Simulation summary

Formula & Symmetry & Theory & Result \\
\hline
LiScTeSe & P3m1 & r2SCAN+rVV10 & average atomic basin volume of lithium from Bader analysis 4.0 Å³; average atomic basin volume of scandium from Bader analysis 11.3 Å³; average atomic basin volume of tellurium from Bader analysis 45.7 Å³; average atomic basin volume of selenium from Bader analysis 39.8 Å³ \\
RbBaNpO$_4$ & I4mm & r2SCAN+U & average atomic basin volume of rubidium from Bader analysis 25.0 Å³; average atomic basin volume of barium from Bader analysis 26.6 Å³; average atomic basin volume of neptunium from Bader analysis 14.9 Å³; average atomic basin volume of oxygen from Bader analysis 16.2 Å³ \\